Calculated properties

| crystal | space group | case | theory | computed band gap Eg [eV] | experiment |
|---|---|---|---|---|---|
| YAu2Mg2 | I4/mmm | on the lattice of YAu2Al2 | HSE06 hybrid DFT | 0.00 | - |
| CdSnSiO₅ | C2/c, no. 15 | under an applied pressure of 16 GPa | M06-2X | 8.40 | - |
| Al₇P₅Sb₂ | R3m, no. 160 | - | HSE06 hybrid DFT | 0.76 | - |
| ScMnAu₄ | P4/mmm, no. 123 | - | HSEsol | 0.00 | - |
| VNb | Cmmm, no. 65 | cell parameters taken from TaNb | LDA (VWN) | 0.00 | - |
| ordered Ge₀.₅Si₀.₅O₂ | I4₁md, no. 109 | - | evGW@r2SCAN | 6.71 | - |
| AgAlO2 | P63/mmc | +2% uniaxial strain along [0001] | HSE06 hybrid DFT | 2.66 | unstrained AgAlO2 (β, cristobalite type): band gap = 2.83 eV |
| stannite Cu₂HgGeS₄ | I4̄2m, no. 121 | -0.75% [110] uniaxial strain | PBE0 | 1.90 | unstrained Cu2HgGeS4 (high-temperature orthorhombic, Pmn21): band gap = 1.6 eV |
| ZrIr2Ga | P4/mmm | - | vdW-DF3-opt1 | 0.00 | - |
| YAgO₂ | P6₃/mmc, no. 194 | under an applied pressure of 12 GPa | MGGAC | 3.04 | - |
| InGa₂Al₂N₅ | R3m, no. 160 | - | AM05 | 0.93 | - |
| L12 NbCo₃ | - | - | WC | 0.00 | - |